{"compound": "vacuum-separated ZrO2 (010) slab containing 6 cation planes and constructed from the non-centrosymmetric orthorhombic structure (space group Pca2_1)", "system": "polar axis: c, adsorbed H2O: 3 per face, cell area: 27 Å²", "method": "one-shot HSE06 on r2SCAN+rVV10 orbitals and geometries", "remark": "not checked against measurements", "relative energy ΔE taking the bulk m-phase (P21/c) and isolated H2O at 0 K as zero [meV per cation]": -27.6, "bulk energy of the parent phase with respect to monoclinic P21/c bulk [meV per cation]": 62.4}
{"compound": "T-phase (P42/nmc) HfO2 (110) film with 8 layers of metal ions and vacuum on both sides", "system": "2 adsorbed H2O per face per 26 Å² surface unit cell, indices based on a 3.6 × 3.6 × 5.2 Å unit cell", "method": "LDA on r2SCAN+rVV10 geometries", "remark": "not checked against measurements; it may have no barrier to the lower form; only metastable", "relative energy ΔE taking the bulk m-phase (P21/c) and isolated H2O at 0 K as zero [meV per cation]": -22.8}
{"compound": "a free-standing (100) film of 8 cation layers cut from tetragonal (P42/nmc) Hf0.5Zr0.5O2", "system": "indexed on a 3.6 × 3.6 × 5.2 Å cell, Hf and Zr in alternate planes, with 4 H2O taken up on each face per 37 Å² cell", "method": "r2SCAN+rVV10", "remark": "not checked against measurements", "relative energy ΔE taking the bulk m-phase (P21/c) and isolated H2O at 0 K as zero [meV per cation]": -51.9, "bulk energy of the parent phase with respect to monoclinic P21/c bulk [meV per cation]": 94.5}